Computed values

[PBE] NbS2, sheet: density of states within about 0.4 eV of the Fermi level = 0.518 states/eV per atom, highest zone-centre vibration of the computed cell = 392.2 cm⁻¹
[PBE] NiAsSe [P213], at 16 GPa: density of states within about 0.4 eV of the Fermi level = 0.446 states/eV per atom
[PBEsol] Cd3Sn2CuO6 [P4mm]: density of states within about 0.4 eV of the Fermi level = 0.217 states/eV per atom
[PW91] β-Sn [I41/amd]: density of states within about 0.4 eV of the Fermi level = 0.509 states/eV per atom
[PBE] Ta3NbTi2C6 [Pm], +2.25% biaxial strain in the (001) plane, other dimensions held: density of states within about 0.4 eV of the Fermi level = 0.338 states/eV per atom, energy relative to the unstrained cell = 23.06 meV/atom, mean in-plane stress, positive in tension = 14.43 GPa
[PBE] Li2Fe3TeO8 [P63mc], +2.25% biaxial strain in the (0001) plane, other dimensions held (remark: doubtful): density of states within about 0.4 eV of the Fermi level = 0.470 states/eV per atom, energy relative to the unstrained cell = 6.785 meV/atom
[PBEsol] ordered Zr0.5Ti0.5V2Si6 [P2], +2.25% shear strain between [100] and [010]: density of states within about 0.4 eV of the Fermi level = 0.365 states/eV per atom, energy relative to the unstrained cell = 2.479 meV/atom, shear stress = 2.677 GPa
[PBEsol] LuVAg [Fmm2]: density of states within about 0.4 eV of the Fermi level = 0.782 states/eV per atom, largest spin moment on one atom = 2.008 μB
[vdW-DF2] TaVCN [P-6], on the lattice of TaNbCN: density of states within about 0.4 eV of the Fermi level = 0.459 states/eV per atom
[PBEsol] PtCo7Ge7Si [Cm], -3% biaxial strain in the (010) plane (remark: doubtful): density of states within about 0.4 eV of the Fermi level = 0.627 states/eV per atom
[WC] TiTaNbC3 [P3m1]: density of states within about 0.4 eV of the Fermi level = 0.319 states/eV per atom
[PBE] VSn4S9Se [P3m1]: density of states within about 0.4 eV of the Fermi level = 0.189 states/eV per atom, spin polarisation near the Fermi level = 76.93 %, largest spin moment on one atom = 1.565 μB